| crystal | symmetry | case | method | remark | result |
|---|---|---|---|---|---|
| Fm-3m NiSi2 (110) grown on Im-3m Cr (110) | - | - | r2SCAN+rVV10 | - | work of separation per unit area 3.80 J m⁻²; smallest cross-interface atomic separation 2.48 Å; contact potential across the interface -0.197 eV |
| R-3m NaTmS2 (10-14)/Pm-3m KMgF3 (100) heterointerface | - | - | r2SCAN+rVV10 with HSE06 band edges | 4f levels left out | valence band step from KMgF3 to NaTmS2 4.40 eV; conduction band step from KMgF3 to NaTmS2 -2.23 eV |
| P63/mmc Pm (0001) grown on P4/mmm CoPt (001) | - | - | r2SCAN+rVV10 | - | work of separation per unit area 4.09 J m⁻²; smallest cross-interface atomic separation 2.74 Å; contact potential across the interface -1.91 eV |
| MnGa2 | P4/mmm | - | r2SCAN | - | bulk modulus 84 GPa |
| CuAu (101)/ZrO2-terminated BaZrO3 (001) interface | - | - | r2SCAN+rVV10 with HSE06 band edges | - | ΦBn 2.07 eV |
| F-43m SiC(110) on I-43d Bi4Si3O12(110) | - | - | r2SCAN+rVV10 | - | work of separation per unit area 1.95 J m⁻²; smallest cross-interface atomic separation 1.65 Å; interface dipole (ID) 0.946 eV |
| Pnma LaYO3 (100)/F-43m CuBr (100) heterointerface | - | - | r2SCAN+rVV10 with HSE06 band edges | - | valence band step from CuBr to LaYO3 -2.24 eV; conduction band step from CuBr to LaYO3 1.93 eV |
| Pmc21 InGaN2(010) [wurtzite (10-10)] on Cmc21 Ge2ON2(110) | - | - | r2SCAN+rVV10 | - | work of separation per unit area 1.83 J m⁻²; smallest cross-interface atomic separation 1.86 Å; interface dipole (ID) -0.670 eV |
| I4/mcm Ta2Si(101) on P6/mmm MgB2(0001) | - | - | r2SCAN+rVV10 | - | work of separation per unit area 4.68 J m⁻²; smallest cross-interface atomic separation 2.09 Å; contact potential across the interface -1.67 eV |
| FeSbTe | P21/c | (001) face | r2SCAN | - | vacuum work function 4.67 eV |
| Fm-3m Al (110) grown on Pnma LaFeO3 (100) | - | - | r2SCAN+rVV10 | - | smallest cross-interface atomic separation 1.74 Å; interface dipole (ID) -0.0186 eV |
| R-3m Sb2Te2Se(0001) on F-43m InP(111)A, fit 2 | - | - | r2SCAN+rVV10 with HSE06 band edges | - | valence band step from InP to Sb2Te2Se -0.219 eV; conduction band step from InP to Sb2Te2Se -1.39 eV |
| P63/mmc YCuO2(11-20) on Pmc21 AlInN2(010) [wurtzite (10-10)] | - | - | r2SCAN+rVV10 | - | work of separation per unit area 1.59 J m⁻²; smallest cross-interface atomic separation 2.22 Å; interface dipole (ID) -0.962 eV |
| C2/c Nb2O5(100) on R-3 CaPtF6(01-12) | - | - | r2SCAN+rVV10 with HSE06 band edges | - | valence band step from CaPtF6 to Nb2O5 0.603 eV; conduction band step from CaPtF6 to Nb2O5 0.0636 eV |
| Fm-3m ZrC (100) grown on I23 Bi12GeO20 (100) | - | - | r2SCAN+rVV10 | - | smallest cross-interface atomic separation 2.13 Å; interface dipole (ID) -0.171 eV |
| P63/mmc Cd(10-10) on F-43m ZnSe(110) | - | - | r2SCAN+rVV10 | this method failed a lab check: work of separation | work of separation per unit area 0.569 J m⁻² |
| Co (0001)/β-gallia-structured Ga2O3 (100) interface | - | - | r2SCAN+rVV10 | - | vertical distance across the interface 2.24 Å |
| I4/mmm In(001) on P63/mmc PdTe(10-11), fit 4 | - | - | r2SCAN+rVV10 | - | work of separation per unit area 1.57 J m⁻²; smallest cross-interface atomic separation 2.64 Å; contact potential across the interface -0.866 eV |
| Cmc21 Ca3Ti2O7 (100) grown on Fm-3m MgS (100) | - | - | r2SCAN+rVV10 | - | work of separation per unit area 1.54 J m⁻²; smallest cross-interface atomic separation 2.19 Å; interface dipole (ID) -2.85 eV |
| Sc6Co2Si | Immm | - | r2SCAN | - | magnetization M 0.00 μB/atom |
| Pnma LaLuO3 (100) grown on Pnma LaYO3 (100) | - | - | r2SCAN+rVV10 | - | work of separation per unit area 2.72 J m⁻²; smallest cross-interface atomic separation 2.18 Å; interface dipole (ID) 0.00340 eV |
| I4/mmm In(110) on Pm-3m PdCu3(100), fit 2 | - | - | r2SCAN+rVV10 | - | work of separation per unit area 2.49 J m⁻²; smallest cross-interface atomic separation 2.52 Å; contact potential across the interface -0.942 eV |
| R3c LiNbO3 (11-20) grown on P21/c ZrO2 (110) | - | - | r2SCAN+rVV10 | - | work of separation per unit area 2.06 J m⁻²; smallest cross-interface atomic separation 2.00 Å; interface dipole (ID) 1.29 eV |
| Cc Cu2SnS3 (010) grown on Fd-3m Si (110) | - | - | r2SCAN+rVV10 | - | work of separation per unit area 2.33 J m⁻²; smallest cross-interface atomic separation 2.23 Å; interface dipole (ID) 0.201 eV |
| chalcopyrite BeGeAs2 | - | - | HSE06 | - | computed lowest direct bandgap 1.71 eV |
| P3121 GeO2 (10-11)/Ia-3 In2O3 (100) heterointerface | - | - | r2SCAN+rVV10 with HSE06 band edges | - | valence band step from In2O3 to GeO2 -1.39 eV; conduction band step from In2O3 to GeO2 1.44 eV |
| P6/mmm YGa2 (0001) grown on I-42m Zr3GeO8 (001) | - | - | r2SCAN+rVV10 | - | smallest cross-interface atomic separation 2.15 Å; interface dipole (ID) -0.177 eV |
| Ir3Pt on amorphous ZrO2 | - | - | r2SCAN | a learned potential made the glass | vacuum WF of the gate electrode with the dielectric removed 5.25 eV; unrelaxed work of separation 1.69 J m⁻² |
| Fm-3m Rb2SnCl6 (111)/R-3m RbHoSe2 (0001) heterointerface | - | - | r2SCAN+rVV10 with HSE06 band edges | 4f levels left out | valence band step from RbHoSe2 to Rb2SnCl6 -3.44 eV; conduction band step from RbHoSe2 to Rb2SnCl6 -2.22 eV |
| Bi2Se3/WSeS heterobilayer | - | - | r2SCAN+rVV10 with HSE06 band edges | - | conduction band step from WSeS to Bi2Se3 -1.37 eV |
| PtTeSe/PtS2 heterobilayer | - | - | r2SCAN+rVV10 with HSE06 band edges | this method failed a lab check: barrier for holes | valence band step from PtTeSe to PtS2 -1.25 eV |
| Fm-3m NaBr (100)/Pbca PdSe2 (001) heterointerface | - | - | r2SCAN+rVV10 with HSE06 band edges | - | valence band step from PdSe2 to NaBr -1.98 eV |